r2SCAN+rVV10 gives the reaction Cl* + H* → HCl(g) (recombinative desorption) at the two atoms of one dimer (Si-Cl and Si-H) on clean Si(001)-(2×1) apart from the reaction site (2.36 nm² surface cell) (remark: not checked against measurements) an energy change of reaction, final state = separated products of 2.92 eV.
ωB97M-V without VV10//ωB97X-D3(BJ) gives gaseous NSi2H6 (name: disilylaminyl radical) (remark: not checked against measurements) an orientationally averaged static electronic polarizability of 9.55 Å3.
RPBE//rev-vdW-DF2 gives the reaction Ru(tmm)* → Ru* + tmm* on Al-terminated RuAl(100) (tmm: trimethylenemethane) an E_a from the adsorbed reactant of 1.68 eV.
r2SCAN-D4//ωB97X-D3(BJ) predicts that the gas-phase reaction MoO2Br2 + SiF(OH)(OSiH3)2 → MoO(OSiF(OSiH3)2)(OH)Br2 (second reactant: a molecular model of a silanol beside a fluoride; surface modeled: silica) (remark: not checked against measurements) has a ΔH_rxn at 298 K of -25.6 kJ/mol.
r2SCAN+rVV10 predicts that a neutral Ga atom on Si's site in 4H-SiC(0001):H surface (0.98 nm² supercell) (remark: charges from the smooth valence density) has a Bader charge of the Ga atom (in the top atomic layer) of 1.17 e and a Bader charge of the Ga atom (in the top atomic layer, without that site's H) of 1.21 e.
ωB97X-D3(BJ) predicts that the product complex of the gas-phase protolysis Rh(CH2CHCH2)3 + (CH3)3CNH2 → Rh((CH3)3CNH)(CH2CHCH2)2 + CH3CHCH2 (singlet) has a hydrogen–carbon distance for the bond that the reaction forms of 1.10 angstrom and a Mayer bond index of the H-C bond that the reaction creates of 0.96.
harmonic transition-state theory on optB88-vdW//rev-vdW-DF2 predicts that the surface reaction AlH3(N(CH3)3)(ads) → AlH3(ads) + N(CH3)3(ads) on Mo(110) (remark: the same calculation in rev-vdW-DF2 missed its lab check on barriers; the barrier may be too low, as DFT didn't follow the whole path; it probably has a faster way to split) has a log10 k_fwd (s⁻¹) at 200 °C of -0.9, a log10 k_fwd (s⁻¹) at 300 °C of 1.5, a log10 k_fwd (s⁻¹) at 400 °C of 3.2, a log10 of the reverse rate constant in s⁻¹ at 300 °C, per site at unit coverages of 5.2 and a log₁₀ of the surface reaction probability per collision from the gas phase at 300 °C of 0.0.
ωB97M-V/SMD//B3LYP-D4 predicts that the fourth transition state in the aqueous cleavage of the Si-O bond of Si(OH)2F-OSi(OH)3 (a cluster model of SiO2) by water (helped by H2PO4⁻) (3 further explicit waters, etchant at 1 mol/L, associative path; at this point: Si-O breaks) has a Si(central)–O(leaving) Wiberg index of 0.26, an intrinsic atomic orbital partial charge on the central silicon atom of 1.94 e and an IAO-derived partial atomic charge on the O being displaced of -0.88 e.